Computed values

crystal & symmetry & case & method & remark & result \\
\hline
beta-trisilicon tetranitride & - & $\mathrm{C_{N}}$–$\mathrm{B_{Si}}$ center, charge +2, C1 symmetry, local vibrational mode: the 3rd highest of 3 & r2SCAN & may lie within the host's longitudinal optical band & fraction of the mode's kinetic energy on one N atom 1.52 Å from the defect B atom 0.03; angle between the c axis and the displacement of the defect B atom 15 ° \\
polar orthorhombic (Pca21) ZrO2 with Ba on 3.12% of the cation sites and compensating vacancies on 1.56% of the O sites & - & (001) film at -2% biaxial strain, one quasi-random Zr31BaO63 cell & r²SCAN+rVV10 & - & average QTAIM atomic charge of Ba 1.52 e; average QTAIM atomic charge of Zr 2.68 e; average QTAIM atomic charge of O -1.34 e \\
short-circuited capacitor of (001)-oriented monoclinic ZrO$_{2}$ (space group P21/c) with (110)-oriented molybdenum electrodes & - & 8 cation planes thick, clamped to the polar phase's lattice, twofold axis a along the polar phase's long axis, bcc Mo strained to fit the film, abrupt single-domain model & PBEsol on r²SCAN+rVV10 geometries & not checked against measurements & magnitude of the normal component of the electric field within the film 0.2 MV/cm \\
gaseous CdO & - & name: cadmium monoxide & ωB97M-V//ωB97X-D3(BJ) & - & weight of O-centered 2p orbitals in the relaxed anion's excess-electron orbital 94 %; fraction of the relaxed anion's excess-electron orbital outside the occupied free-atom shells 5 %; rms radius of the anion orbital holding the extra electron after geometry relaxation 1.1 Å \\
clean Si(001)-2×1, strained by −1.5% in its plane & - & reaction Ge (second layer) + Si (top layer) → Ge (top layer) + Si (second layer) (direct exchange between the top two layers; the two bonded atoms swap places directly, with no adatom or vacancy to help), 2.29 nm² cell & transition-state theory on r²SCAN+rVV10 & not checked against measurements; a bare dimer is flat rather than buckled in some state & log k (base 10, s⁻¹), 400 °C 1.8; log k (base 10, s⁻¹), 600 °C 4.5; log k (base 10, s⁻¹), 800 °C 6.1; log k (base 10, s⁻¹), 1000 °C 7.3 \\
carbon-depositing step CCCCC* → CCCC* + C* on silicon-terminated CoSi$_{2}$(111) & - & - & harmonic transition-state theory on rev-vdW-DF2 & this method missed its lab check on barriers; the surface itself rearranges; the barrier may be far too high, as the path may not begin at the reactant's lowest pose & lg(k$_{fwd}$/s⁻¹) at 200 °C -2.0; lg(k$_{fwd}$/s⁻¹) at 300 °C 0.7; lg(k$_{fwd}$/s⁻¹) at 400 °C 2.6; log10 k$_{b}$ (s⁻¹ per site, unit coverages) at 300 °C 9.6 \\
gas-phase reaction Hf(MeCp)2(CH3)2 + B(OH)(OSiH3)2 → Hf(OB(OSiH3)2)(MeCp)2(CH3) + CH4 & - & second reactant: a molecular model of boron's hydroxyl; surface modeled: silica & transition-state theory with Eckart tunneling on ωB97M-V//ωB97X-D3(BJ) & not checked against measurements & log10 rate constant (cm3 molecule-1 s-1, 100 °C, high-P limit) -20.8; log10 rate constant (cm3 molecule-1 s-1, 200 °C, high-P limit) -20.2; log10 rate constant (cm3 molecule-1 s-1, 300 °C, high-P limit) -19.7; log10 rate constant (cm3 molecule-1 s-1, 400 °C, high-P limit) -19.4 \\
the Σ25 (534)[11-2] symmetric tilt grain boundary in CsCl-type NiAl & - & - & PBEsol & not checked against measurements & grain boundary energy 1.086 J/m² \\
amorphous In-Ga-Zn-O (In:Ga:Zn = 3:1:2) & - & O atom (bonded to 1 In and 2 Ga; 2.21 Å from the defect) at interstitial H (charge -1; as a hydroxyl; nearest metals In at 2.6 Å, In at 2.6 Å, Ga at 2.7 Å, Zn at 2.8 Å and In at 3.1 Å) & r2SCAN & such values missed their lab check; a learned potential made the glass; it may ionize in a larger cell; metals trap two of the electrons, and in HSE06 such forms are almost never as stable as charge +1 & ¹⁷O QCC (C_Q) 5.82 MHz; electric field gradient asymmetry parameter 0.52 \\
bare Ru(0001) surface & - & reaction [C4H10O3P]* + MoCl5 → Cl* + [C4H10O3P]MoCl4* at a full inhibitor layer of butylphosphonic acid (bound by BuPO3H2 → PC4H10O3* + ½ H2; 5.7 per nm²), less one molecule per cell,, 1.57 nm² cell, gas at 10 Pa & transition-state theory on rev-vdW-DF2//r²SCAN+rVV10 & not checked against measurements; each molecule is taken to wait as the bound ion; from a constrained structure, not a true saddle; includes a rearrangement of the surface; other bonds change too; the reference layer relaxed to a lower form; the top may be a constrained point on the way into the layer; with estimated vibrations & common logarithm of the rate coefficient for the reverse process (per second) at 400 °C -5.0 \\
monoclinic hafnium(IV) oxide & P2$_{1}$/c, monoclinic & $\mathrm{Cd_{Hf}}$, net spin 2 μB at charge +2 and 1 μB at charge +1 & HISS & the same atoms are lower as another defect & configuration-coordinate difference ΔQ between the q = +2 and q = +1 equilibrium geometries 3.51 amu^½ Å; peak atomic displacement for the +2/+1 charge-state pair 0.17 Å \\
gas-phase reaction Ti(OMe)3(OEt) → Ti(OMe)2(OEt) + OMe & - & - & PBE0-D3(BJ) & not checked against measurements & DH_298 (bond dissociation enthalpy) 371.4 kJ mol⁻¹; ΔS of reaction at T = 298 K and p = 1 bar 186 J/(mol K) \\
amorphous InGaZnO4 & - & O atom (bonded to 2 In and 2 Ga; 3.41 Å from the defect) at an O vacancy (charge +2; the missing O was bonded to 2 In and 1 Zn; nearest metals Zn at 2.1 Å, In at 2.2 Å, In at 2.4 Å, Ga at 3.1 Å and Ga at 3.4 Å) & r2SCAN & such values missed their lab check; a learned potential made the glass; the sign means little, as η is near 1 & ¹⁷O QCC (C_Q) 2.86 MHz; electric field gradient asymmetry parameter 0.90 \\
bare Mo(110) surface & - & HfCl4 adsorbed on a full inhibitor layer of 3-hexyne (bound by hexyne → C6H9* + ½ H2; 3.3 per nm²), 1.54 nm² cell, gas at 10 Pa & transition-state theory on optB88-vdW//r²SCAN+rVV10 & not checked against measurements; with estimated vibrations & log10(equilibrium coverage) of the molecularly adsorbed species at 250 °C, as a fraction of sites and with reactions neglected -7.6 \\
PO* → O* + P* on Al/Rh-terminated RhAl(110) & - & - & r²SCAN+rVV10//rev-vdW-DF2 & not checked against measurements & reaction energy E$_{rxn}$, non-interacting separate adsorbates -0.12 eV \\
dissociative electron attachment to gas-phase InClBr yielding Br⁻ and InCl & - & - & ωB97M-V//ωB97X-D3(BJ) & not checked against measurements & minimum energy thermochemically required for the reaction at 0 K -1.91 eV \\